Simulation summary

We ran PBE on the (100) surface of Ru2NiSi6 (Immm) (7.7 Å film) and found that its average DOS within approximately ±0.2 eV of the Fermi level is 0.414 states/eV per atom. When Al2InGa3Sb6(10-10) (P31m) (13.1 Å thick layer) is calculated with PW91, the electron affinity (EA) is 3.80 eV. When the (110) surface of Cs (Fm-3m) (13.4 Å film) is calculated with PBE+D3(BJ) (remark: doubtful: it includes the strain energy of another functional's geometry), the surface energy is 0.09 J/m2. When GaAl2InO6 (R3) is calculated with SevenNet-l3i5 (machine-learned potential), the stiffness matrix element C44 is 82.63 GPa, the frequency of the highest optical mode at Γ in the computed cell is 670.2 cm-1, the energy of mixing ΔE_mix (reference states: GaAl3O6 and GaIn3O6, both in space group R3) is 46.17 meV atom⁻¹, the Poisson's ratio (Voigt–Reuss–Hill average) is 0.297, the polycrystalline longitudinal elastic wave velocity v_l is 7.613 km/s and the shear sound speed (polycrystalline) is 4.088 km/s. When the (10-10) surface of Sc2AlN3 (P-3m1) (10.8 Å film) is calculated with PW91, the ionisation energy is 3.98 eV. When BaS (P63/mmc) is calculated with HSE06@PBE, the theoretical E_g is 3.34 eV. Experiment gives BaS (Fm-3m) a band gap of 4.0 eV. We ran PBEsol on PbSnTe2 (R-3m) and found that its mean atomic volume is 32.3 Å³ per atom. We ran RPBE on BaCa2As2(100) (Cmc21) (9.3 Å thick layer) (remark: doubtful: it includes the strain energy of another functional's geometry) and found that its surface energy is 0.49 J/m2. We ran PET-OMAD-S (machine-learned potential) on Sc4InN5(001) (I4/m) (4.5 Å thick layer) and found that its surface energy is 1.14 J/m2. We ran PBEsol on a neutral tantalum vacancy in TaTi3Si4 (Pmmm) (32-site supercell) and found that its average displacement of first-nearest-neighbor atoms away from the defect site is -0.066 angstrom and its maximum host-atom displacement is 0.106 angstrom. We ran PBE on ZrNbBSi(11-20) (R3m) (6.8 Å thick layer) and found that its E_vac − E_F is 4.03 eV. When a free-standing 2D crystal of Sb2Te3 (Pnma) (1L) is calculated with LDA, the ionisation energy is 5.04 eV.